Calculated properties

Compound & Symmetry & Method & Remark & Formation energy referenced to the P4/mbm phases of Tl$_3$GeF$_7$ and Tl$_3$SiF$_7$ [meV/atom] \\
\hline
orthorhombic Tl$_6$SiGeF$_{14}$ & Cmmm & RPBE & doubtful: it includes the strain energy of another functional's geometry & 0.369 \\